First-principles data

When a single gas-phase pair of neutral K and Sc atoms (lowest-lying state found, central collision (b = 0), energy in the centre-of-mass frame) is calculated with scalar-relativistic r2SCAN (remark: not checked against measurements), the distance of closest approach (at 1000 eV) is 0.4766 Å and the distance of closest approach (at 3000 eV) is 0.3118 Å. We ran scalar-relativistic CCSD(T) on a single gas-phase pair of neutral Be and Sb atoms (lowest-lying state found, central collision (b = 0), energy in the centre-of-mass frame) (remark: not checked against measurements) and found that its distance of closest approach (at 1 eV) is 1.796 Å, its distance of closest approach (at 3 eV) is 1.646 Å, its distance of closest approach (at 10 eV) is 1.400 Å, its distance of closest approach (at 30 eV) is 1.103 Å, its distance of closest approach (at 100 eV) is 0.810 Å and its distance of closest approach (at 300 eV) is 0.587 Å. When a single gas-phase pair of neutral As and La atoms (lowest-lying state found, central collision (b = 0), energy in the centre-of-mass frame) is calculated with scalar-relativistic PBE0 (remark: not checked against measurements), the distance of closest approach (at 1000 eV) is 0.675 Å and the distance of closest approach (at 3000 eV) is 0.4761 Å. When an isolated pair of neutral O and Au atoms (lowest electronic state found, head-on collision, by centre-of-mass energy) is calculated with scalar-relativistic r2SCAN (remark: not checked against measurements), the distance of closest approach (at 1000 eV) is 0.4939 Å and the distance of closest approach (at 3000 eV) is 0.3337 Å.